Computed values

According to B2GP-PLYP-D3(BJ)//ωB97X-D3(BJ), the gas-phase dissociative electron attachment e⁻ + SbCl3(NMe3) → SbCl2(NMe3)⁻ + Cl (remark: not checked against measurements) has a 0 K thermochemical limit for the reaction of 1.88 eV. According to r2SCAN-D4//ωB97X-D3(BJ), the gas-phase ion-pair formation e⁻ + NbCl4(NHtBu) → NbCl3(NHtBu)⁺ + Cl⁻ + e⁻ (remark: not checked against measurements) has a 0 K thermochemical limit for the reaction of 6.40 eV. At the CCSD(T)//ωB97X-D3(BJ) level, the gas-phase ion-pair formation e⁻ + AsMe2Ph → AsMePh⁺ + CH3⁻ + e⁻ (remark: not checked against measurements) shows a 0 K thermochemical limit for the reaction of 9.85 eV. At the ωB97M-V//ωB97X-D3(BJ) level, the gas-phase dissociative ionization e⁻ + MnCp(CO)2(NH3) → Mn(CO)2(NH3)⁺ + Cp + 2 e⁻ (remark: not checked against measurements) shows a 0 K thermochemical limit for the reaction of 9.18 eV. According to CCSD(T)//ωB97X-D3(BJ), the gas-phase dissociative ionization e⁻ + SnMe3(O2CH) → SnMe2(O2CH)⁺ + CH3 + 2 e⁻ (remark: not checked against measurements) has a 0 K thermochemical limit for the reaction of 9.15 eV. At the B2GP-PLYP-D3(BJ)//ωB97X-D3(BJ) level, the gas-phase dissociative ionization e⁻ + Mg(iPr)2 → Mg(iPr)⁺ + iPr + 2 e⁻ (remark: not checked against measurements) shows a 0 K thermochemical limit for the reaction of 8.25 eV. At the PBE0-D3(BJ)//ωB97X-D3(BJ) level, the gas-phase dissociative electron attachment e⁻ + AlMe2(iPr-amd) → AlMe(iPr-amd) + CH3⁻ (iPr-amd: N,N'-diisopropylacetamidinato) (remark: not checked against measurements) shows a 0 K thermochemical limit for the reaction of 3.60 eV. At the PBE0-D3(BJ)//ωB97X-D3(BJ) level, the reaction Nb(CF<sub>3</sub>)Cl<sub>4</sub>(g) + e⁻ → Nb(CF<sub>3</sub>)Cl<sub>3</sub>(g) + Cl⁻(g) (remark: not checked against measurements) shows a 0 K thermochemical limit for the reaction of -0.43 eV. At the r2SCAN-D4//ωB97X-D3(BJ) level, the gas-phase ion-pair formation e⁻ + SnMe(NMe2)3 → SnMe(NMe2)2⁻ + NMe2⁺ (rearranged) + e⁻ (remark: not checked against measurements) shows a 0 K thermochemical limit for the reaction of 6.27 eV. At the CCSD(T)//ωB97X-D3(BJ) level, fragmentation of the vapor-phase THF complex AlCl3(C4H8O) on electron capture into a AlCl3⁻ ion and a THF molecule (thf: tetrahydrofuran) (remark: not checked against measurements) shows a 0 K thermochemical limit for the reaction of 0.30 eV. At the CCSD(T)//ωB97X-D3(BJ) level, the gas-phase dissociative ionization e⁻ + SnMe3(OSiH3) → SnMe2(OSiH3) + CH3⁺ + 2 e⁻ (remark: not checked against measurements) shows a 0 K thermochemical limit for the reaction of 12.80 eV. According to CCSD(T)//ωB97X-D3(BJ), the gas-phase dissociative ionization e⁻ + TaCl3(OMe) → TaCl2(OMe) + Cl⁺ + 2 e⁻ (remark: not checked against measurements) has a 0 K thermochemical limit for the reaction of 17.08 eV. According to B2GP-PLYP-D3(BJ)//ωB97X-D3(BJ), the gas-phase dissociative ionization e⁻ + PMe2(tBu) → PMe2 + tBu⁺ + 2 e⁻ (remark: not checked against measurements) has a 0 K thermochemical limit for the reaction of 9.45 eV. At the PBE0-D3(BJ)//ωB97X-D3(BJ) level, the gas-phase dissociative electron attachment e⁻ + GaCl2(iPr-amd) → GaCl2⁻ + iPr-amd (iPr-amd: N,N'-diisopropylacetamidinato) (remark: not checked against measurements) shows a 0 K thermochemical limit for the reaction of 1.19 eV. At the ωB97M-V//ωB97X-D3(BJ) level, the gas-phase dissociative ionization e⁻ + MoO2(NH2)(iPr-amd) → MoO2(NH2) + iPr-amd⁺ (rearranged) + 2 e⁻ (iPr-amd: N,N'-diisopropylacetamidinato) (remark: not checked against measurements) shows a 0 K thermochemical limit for the reaction of 9.24 eV. According to ωB97M-V//ωB97X-D3(BJ), the gas-phase dissociative electron attachment e⁻ + NbO(OH)(OiPr)2 → Nb(OH)(OiPr)2⁻ + O (remark: not checked against measurements) has a 0 K thermochemical limit for the reaction of 7.44 eV.